DFT results

Compound	Symmetry	System	Method	Remark	Result
intermetallic Sr3Pd2Au2Sn4	Immm, #71	-	r2SCAN	-	gold electric field gradient (Vzz) 32.4 ×10²¹ V/m²; electric field gradient asymmetry η at the gold nucleus 0.37
ordered Sc2Te2.5S0.5	C2/m, #12	mobile holes (h⁺)	r²SCAN + SOC	The undoped crystal's own electrons and holes change the coefficient by 10 μV/K or more up to 10²¹ per cm³ at 300 K, up to 10²¹ at 600 K and up to 10²¹ at 900 K, and the second set's often at heavier doping and lower temperature too. Those values, of which some even have their sign reversed, hang on the overlap, and on giving electrons and holes the same relaxation time. r2SCAN can close a real gap	Seebeck coefficient α for a doping density of 1e+18/cm³ at 600 K 4 μV/K; Seebeck coefficient α for a doping density of 1e+19/cm³ at 600 K 4 μV/K; Seebeck coefficient α for a doping density of 1e+20/cm³ at 600 K 7 μV/K
KAlP4O12	C2/m, #12	T = 300 K	r2SCAN	-	upper cut-off frequency enclosing 50% of the integrated spectral thermal conductivity κ(ω) for 100 nm grains 95 1/cm
half-Heusler TiRhSb	-	-	r2SCAN	-	effective mass of the hole polaron 0.99 m_e
Tl3BSe3	P21/m, #11	native B interstitial	HSE06	further charges may be stable	(3+/2+) triple donor level above the valence band 0.30 eV; (3+/2+) triple donor level below the conduction band 0.94 eV; (2+/1+) double donor level above the valence band 0.31 eV; (2+/1+) double donor level below the conduction band 0.92 eV; (1+/0) donor level above the valence band 0.64 eV; (1+/0) donor level below the conduction band 0.60 eV
Sr2Ag2IrO6	C2/m	-	r2SCAN	-	iridium electric field gradient (Vzz) -29.5 ×10²¹ V/m²; electric field gradient asymmetry η at the iridium nucleus 0.19; magnitude of e²qQ/h at the Ir site 582 MHz; highest nuclear quadrupole resonance frequency of iridium 292 MHz
SiNF	Pmn21	-	r²SCAN and r²SCAN+rVV10	signs depend on the cell's orientation	electronic contribution to the Pockels coefficient r33 -0.27 pm/V
intermetallic Ca8Mg2Ir	C2/m, #12	Ir-193 Mossbauer data	r2SCAN	-	nuclear quadrupole splitting of Ir -2.85 mm/s; iridium electric field gradient (Vzz) -18.4 ×10²¹ V/m²; electric field gradient asymmetry η at the iridium nucleus 0.11
Cr2AlB2 MAB phase	-	-	r2SCAN	-	DOS(EF) 0.13 per eV per atom; unrenormalised electronic heat capacity coefficient 1.55 mJ/(mol K²)
scandium titanium vanadium oxide (ScTiV2O6)	R3, #146	-	r²SCAN + SOC	-	magnetic anisotropy constant K -0.20 MJ/m³; magnetocrystalline anisotropy energy -0.066 meV per magnetic atom
C18H15ClN2	P-1, #2	-	r²SCAN+rVV10 shifted to the HSE06 gap	-	constringence 8.7
barium cobalt palladium nitride (Ba2CoPdN)	P4/mmm, #123	-	r²SCAN + SOC	-	magnetic anisotropy constant K -0.48 MJ/m³; magnetocrystalline anisotropy energy -0.35 meV per magnetic atom